Calculated properties

* MoPd2Pt (I4/mmm): r2SCAN calculated Eg (with SOC) 0.00 eV
* Ir2TiAl (I4/mmm): r2SCAN number of electrons in occupied 5d states per Ir atom 8.1, normalized first moment of the occupied Ir 5d projected density of states about EF -3.62 eV, number of electrons in occupied 3d states per Ti atom 2.8, normalized first moment of the occupied Ti 3d projected density of states about EF -3.30 eV, number of electrons in occupied 3p states per Al atom 2.4, normalized first moment of the occupied Al 3p projected density of states about EF -4.53 eV
* K2AgClF6 (P-1): r2SCAN average K Bader charge 0.92 e, average Ag Bader charge 1.54 e, average Cl Bader charge 0.29 e, average F Bader charge -0.61 e
* Cs2KZnF6 (Fm-3m): r2SCAN ε2 at 3 eV excluding the intraband (Drude) term 0.04, ε2 at 5 eV excluding the intraband (Drude) term 0.00
* FrNa5P2 (Immm): r2SCAN+rVV10 density-of-states mass of conduction electrons 0.12 m_e, effective density of states for electrons at room temperature 1e+18 cm⁻³, CB1–CB2 separation 1.71 eV, mh 1.4 m_e, mh* (DOS) 3.8 m_e, effective valence band density of states (300 K) 1.9e+20 cm⁻³
* TlBiSnS3 (P21/m): r2SCAN+rVV10 number of electrons in occupied 6s states per Tl atom 1.9, thallium 6s band centre (filled states only, valence band top at zero) -4.64 eV, number of electrons in occupied 6p states per Tl atom 1.0, number of electrons in occupied 6s states per Bi atom 2.0, bismuth 6s band centre (filled states only, valence band top at zero) -10.22 eV, number of electrons in occupied 6p states per Bi atom 2.2
* Mg6IrBi2 (P-62m): r2SCAN CIELAB lightness L* 76, a* coordinate in CIELAB color space 0.00, b* coordinate in CIELAB colour space 4, C* (CIELAB color) 4
* Be4MnSe5 (I-4): r2SCAN shifted to the HSE06 gap real part of the refractive index at 589 nm with the electric field perpendicular to c 2.40, n (E ∥ c, λ = 589 nm) 2.41
* Cs5AsP4Se12 (P4_2/m): r2SCAN+rVV10 shifted to the HSE06 gap real part of the refractive index at 589 nm with the electric field perpendicular to c 2.60, n (E ∥ c, λ = 589 nm) 2.51
* ReGe2 (C2/m): r2SCAN DOS at EF 0.38 per eV per atom
* TlBa3IrO6 (R-3c): r2SCAN average Tl Bader charge 1.16 e, average Ba Bader charge 1.54 e, average Ir Bader charge 1.43 e, average O Bader charge -1.20 e
* CuInTiS3 (P2_1/m): r2SCAN C11 45.2 GPa, C12 20.4 GPa, C13 28.4 GPa, C22 109 GPa, C23 23.6 GPa, C33 74.2 GPa
* RhCuZn2 (P4/mmm): r2SCAN average Bader volume of Rh 16.6 Å3, average Bader volume of Cu 12.1 Å3, average Bader volume of Zn 11.4 Å3
* BaPd12Ge6 (R-3m): r2SCAN DOS at EF 0.45 per eV per atom
* HfTaAl2 (P4/mmm): r2SCAN atomic volume 17.5 Å^3/atom
* W3Te4Se2 (P3m1): r2SCAN+rVV10 ∂Eg/∂p 42.1 meV/GPa, calculated band gap volume deformation potential -1.35 eV, calculated rate of change of the minimum vertical gap with the natural logarithm of volume -1.35 eV, inverse volume compressibility 32.1 GPa
* Ga2Te2S (Cc): r2SCAN+rVV10 electron effective mass 0.39 m_e
* C5H11NO5 (Cc): r2SCAN+rVV10 average Bader volume of C 6.8 Å3, average Bader volume of H 3.9 Å3, average Bader volume of O 17.4 Å3, average Bader volume of N 10.3 Å3
* LaSn2Se4 (Cmcm): r2SCAN+rVV10 average La Bader charge 1.82 e, average Sn Bader charge 1.06 e, average Se Bader charge -0.99 e
* TlAgSn2Cl6 (P1), Sn-119 Moessbauer spectrometry: r2SCAN+rVV10 mean isomer shift δ with respect to CaSnO3 or SnO2 3.68 mm/s
* Y2Ni2Au (P4/mbm): r2SCAN average Y Bader charge 1.64 e, average Ni Bader charge -0.99 e, average Au Bader charge -1.30 e
* BaThBr6 (Pmma): HSE06 calculated bandgap 4.00 eV
* Nb4BTe5 (C2/m): r2SCAN electric field gradient Vzz at B -0.41 ×10²¹ V/m², ηQ(B) 0.46, B quadrupolar coupling constant CQ (absolute value) 0.402 MHz, highest B NQR frequency 0.208 MHz
* SrCoN3 (Cmcm): r2SCAN DOS at EF 0.17 per eV per atom
* Cu6OF11 (P1): r2SCAN ΔE_hull 42 meV per atom, cohesive energy 3.68 eV per atom, density ρ 5.02 g cm⁻³
* CoPd2Pt (P4/mmm): r2SCAN average Co Bader charge 0.47 e, average Pd Bader charge -0.14 e, average Pt Bader charge -0.19 e
* KBiF6 (potassium hexafluorobismuthate) (Ia-3): r2SCAN bulk modulus 18 GPa
* C8H28Cl8N4O2Sn (P-1): r2SCAN+rVV10 electron effective mass 2.30 m_e
* C32H16GeI2N8 (P-1): HSE06 calculated bandgap 1.40 eV
* MgIrGa (I2_12_12_1): r2SCAN plasma frequency ωp 3.79 eV, rms electron group velocity at EF 5.72 ×10⁵ m/s, ρ·λ 21.6 ×10⁻¹⁶ Ω m², minimum plasma energy ħω_p 2.95 eV, ħω_p (max) 4.46 eV, ρ0λ along the best axis 15.6 ×10⁻¹⁶ Ω m²
* Ti2Co3Zn (P4/mmm): r2SCAN electric field gradient Vzz at Ti 1.07 ×10²¹ V/m², ηQ(Ti) 0.00, Ti quadrupolar coupling constant CQ (absolute value) 6.36 MHz, highest Ti NQR frequency 1.36 MHz, electric field gradient Vzz at Zn -2.34 ×10²¹ V/m², ηQ(Zn) 0.00
* CuSiAsS (R3m): r2SCAN electron effective mass 0.28 m_e